Calculated properties

| compound | space group | system | theory | remark | result |
|---|---|---|---|---|---|
| TiZrBr<sub>2</sub> | P3m1 | 2D sheet, 1 layer | PBE+D3(BJ) | - | density of states within about 0.2 eV of the Fermi level 0.599 states/eV per atom |
| Al<sub>2</sub>PAs(11-20) surface | R-3m | 9.1 Å film | PBE | - | density of states within about 0.2 eV of the Fermi level 0.350 states/eV per atom |
| indium (In) | - | (001)-oriented film, about 9 Å thick | PBE | - | density of states within about 0.2 eV of the Fermi level 0.577 states/eV per atom |
| SrIn<sub>3</sub>(0001) surface | P6<sub>3</sub>/mmc | 5.0 Å film | PBE+D3(BJ) | doubtful | density of states within about 0.2 eV of the Fermi level 0.653 states/eV per atom |
| cubic niobium carbide(001) surface | - | 17.9 Å film | PW91 | - | density of states within about 0.2 eV of the Fermi level 0.393 states/eV per atom |
| NbTaC<sub>2</sub>(110) surface | P4/mmm | 8.9 Å film | WC | - | density of states within about 0.2 eV of the Fermi level 0.423 states/eV per atom |
| Heusler ZnCo<sub>2</sub>Ge | - | - | LDA | - | density of states within about 0.2 eV of the Fermi level 0.646 states/eV per atom; mean Fermi velocity 2.679 10⁵ m/s |
| Al<sub>3</sub>Ag | C2/m | - | PBE | - | density of states within about 0.2 eV of the Fermi level 0.350 states/eV per atom |